Simulation summary

| Crystal | Symmetry | Case | Functional | Remark | Result |
|---|---|---|---|---|---|
| ordered PbHf0.5Ti0.5O3 | P-1 | nitrogen incorporated on the oxygen sublattice (N_{O}) (site 6 of 6), 1/24 substitution | r²SCAN | - | net magnetic moment of the simulation cell (spin only) 1 Bohr magnetons; largest local spin magnetic moment μ_spin 0.653 Bohr magnetons |
| BaBiIn3 (100) | I4mm | slab thickness = 7.3 Å | HSE06 | doubtful: the cells may differ in a second way, such as a distortion that only some of them made, so their differences needn't come from the stated change | workfunction 3.57 eV |